At the HSE06 + spin-orbit coupling level, holes in cubic Hf3N4 (space group I-43d) shows a (S²σ/τ)_max at T = 300 K of 6.4 ×10¹⁰ W/(m K² s), a (S²σ/τ)_max at T = 600 K of 19 ×10¹⁰ W/(m K² s) and a (S²σ/τ)_max at T = 900 K of 40 ×10¹⁰ W/(m K² s).
According to HSE06 + spin-orbit coupling, conduction electrons in LaGaO3 (space group Imma) has a maximum power factor divided by relaxation time at 600 K with a Seebeck coefficient magnitude of at least 100 μV/K of 7.3 ×10¹⁰ W/(m K² s) and a maximum power factor divided by relaxation time at 900 K with a Seebeck coefficient magnitude of at least 100 μV/K of 14 ×10¹⁰ W/(m K² s).
According to HSE06 + spin-orbit coupling, p-type carriers in ScIn(BO3)2 (space group R-3) has a (S²σ/τ)_max at T = 300 K of 21 ×10¹⁰ W/(m K² s), a (S²σ/τ)_max at T = 600 K of 46 ×10¹⁰ W/(m K² s) and a (S²σ/τ)_max at T = 900 K of 58 ×10¹⁰ W/(m K² s).
At the r2SCAN + spin-orbit coupling level, p-type carriers in anti-K2NiF4-type Ca4P2O shows a (S²σ/τ)_max at T = 300 K of 10 ×10¹⁰ W/(m K² s), a (S²σ/τ)_max at T = 600 K of 30 ×10¹⁰ W/(m K² s) and a (S²σ/τ)_max at T = 900 K of 48 ×10¹⁰ W/(m K² s).
According to r2SCAN + spin-orbit coupling, p-type carriers in Ta2NbO7F (space group Cmmm) has a (S²σ/τ)_max at T = 300 K of 16 ×10¹⁰ W/(m K² s), a (S²σ/τ)_max at T = 600 K of 30 ×10¹⁰ W/(m K² s) and a (S²σ/τ)_max at T = 900 K of 45 ×10¹⁰ W/(m K² s).
At the HSE06 + spin-orbit coupling level, p-type carriers in In2Te5 (space group I4/m) shows a (S²σ/τ)_max at T = 300 K of 27 ×10¹⁰ W/(m K² s), a (S²σ/τ)_max at T = 600 K of 52 ×10¹⁰ W/(m K² s) and a (S²σ/τ)_max at T = 900 K of 63 ×10¹⁰ W/(m K² s).
According to HSE06 + spin-orbit coupling, p-type carriers in ScNbNi2Sn2 (space group R3m) has a (S²σ/τ)_max at T = 300 K of 12 ×10¹⁰ W/(m K² s), a (S²σ/τ)_max at T = 600 K of 31 ×10¹⁰ W/(m K² s) and a (S²σ/τ)_max at T = 900 K of 51 ×10¹⁰ W/(m K² s).
At the r2SCAN + spin-orbit coupling level, electrons in CaTiGeO5 (space group C2/c) shows a (S²σ/τ)_max at T = 300 K of 7.2 ×10¹⁰ W/(m K² s), a (S²σ/τ)_max at T = 600 K of 22 ×10¹⁰ W/(m K² s) and a (S²σ/τ)_max at T = 900 K of 37 ×10¹⁰ W/(m K² s).
At the r2SCAN + spin-orbit coupling level, p-type carriers in AgScHfS4 (space group Imma) (remark: The undoped crystal's own electrons and holes change the coefficient by 10 μV/K or more up to 10¹⁸ per cm³ at 900 K, and the second set's often at heavier doping and lower temperature too. Those values hang on the gap, and on giving electrons and holes the same relaxation time. r2SCAN usually makes a gap too narrow. HSE06 gives these bands a gap of 1.55 eV) shows a maximum power factor divided by relaxation time at 300 K with a Seebeck coefficient magnitude of at least 100 μV/K of 11 ×10¹⁰ W/(m K² s).
At the r2SCAN + spin-orbit coupling level, conduction electrons in BiAsTeSe2 (space group R3m) (remark: The undoped crystal's own electrons and holes change the coefficient by 10 μV/K or more up to 10¹⁹ per cm³ at 600 K and up to 10¹⁹ at 900 K, and the second set's often at heavier doping and lower temperature too. Those values hang on the gap, and on giving electrons and holes the same relaxation time. r2SCAN usually makes a gap too narrow. HSE06 gives these bands a gap of 0.24 eV) shows a (S²σ/τ)_max at T = 300 K of 3.9 ×10¹⁰ W/(m K² s), a (S²σ/τ)_max at T = 600 K of 12 ×10¹⁰ W/(m K² s) and a (S²σ/τ)_max at T = 900 K of 31 ×10¹⁰ W/(m K² s).
At the r2SCAN + spin-orbit coupling level, p-type carriers in YAgSi (space group P-62m) (remark: The undoped crystal's own electrons and holes change the coefficient by 10 μV/K or more up to 10²⁰ per cm³ at 300 K, up to 10²¹ at 600 K and up to 10²¹ at 900 K, and the second set's often at heavier doping and lower temperature too. Those values, of which some even have their sign reversed, hang on the overlap, and on giving electrons and holes the same relaxation time. r2SCAN can close a real gap. HSE06 gives these bands no gap) shows a (S²σ/τ)_max at T = 300 K of 6.1 ×10¹⁰ W/(m K² s), a (S²σ/τ)_max at T = 600 K of 13 ×10¹⁰ W/(m K² s) and a (S²σ/τ)_max at T = 900 K of 17 ×10¹⁰ W/(m K² s).
According to r2SCAN + spin-orbit coupling, p-type carriers in Hg2CdTe2Se (space group Cmc2_1) (remark: The undoped crystal's own electrons and holes change the coefficient by 10 μV/K or more up to 10¹⁹ per cm³ at 300 K, up to 10²⁰ at 600 K and up to 10²⁰ at 900 K, and the second set's often at heavier doping and lower temperature too. Those values, of which some even have their sign reversed, hang on the gap, and on giving electrons and holes the same relaxation time. r2SCAN can close a real gap. HSE06 gives these bands a gap of 0.25 eV) has a (S²σ/τ)_max at T = 300 K of 4.0 ×10¹⁰ W/(m K² s), a (S²σ/τ)_max at T = 600 K of 12 ×10¹⁰ W/(m K² s) and a (S²σ/τ)_max at T = 900 K of 21 ×10¹⁰ W/(m K² s).
At the r2SCAN + spin-orbit coupling level, conduction electrons in CaCuScSeS2 (space group Cmcm) (remark: The undoped crystal's own electrons and holes change the coefficient by 10 μV/K or more up to 10¹⁸ per cm³ at 900 K, and the second set's often at heavier doping and lower temperature too. Those values hang on the gap, and on giving electrons and holes the same relaxation time. r2SCAN usually makes a gap too narrow. HSE06 gives these bands a gap of 1.64 eV) shows a (S²σ/τ)_max at T = 300 K of 6.3 ×10¹⁰ W/(m K² s), a (S²σ/τ)_max at T = 600 K of 19 ×10¹⁰ W/(m K² s) and a (S²σ/τ)_max at T = 900 K of 32 ×10¹⁰ W/(m K² s).
According to r2SCAN + spin-orbit coupling, p-type carriers in Hg3BeTe4 (space group P-43m) (remark: The undoped crystal's own electrons and holes change the coefficient by 10 μV/K or more up to 10¹⁹ per cm³ at 600 K and up to 10¹⁹ at 900 K, and the second set's often at heavier doping and lower temperature too. Those values, of which some even have their sign reversed, hang on the gap, and on giving electrons and holes the same relaxation time. r2SCAN usually makes a gap too narrow. HSE06 gives these bands a gap of 0.63 eV) has a (S²σ/τ)_max at T = 300 K of 6.5 ×10¹⁰ W/(m K² s), a (S²σ/τ)_max at T = 600 K of 19 ×10¹⁰ W/(m K² s) and a (S²σ/τ)_max at T = 900 K of 38 ×10¹⁰ W/(m K² s).
According to HSE06 + spin-orbit coupling, electrons in AgInS2 (space group Pna21) has a (S²σ/τ)_max at T = 300 K of 1.6 ×10¹⁰ W/(m K² s), a (S²σ/τ)_max at T = 600 K of 4.5 ×10¹⁰ W/(m K² s) and a (S²σ/τ)_max at T = 900 K of 8.0 ×10¹⁰ W/(m K² s).
According to HSE06 + spin-orbit coupling, p-type carriers in LiAg3O2 (space group Ibam) has a maximum power factor divided by relaxation time at 300 K with a Seebeck coefficient magnitude of at least 100 μV/K of 6.9 ×10¹⁰ W/(m K² s).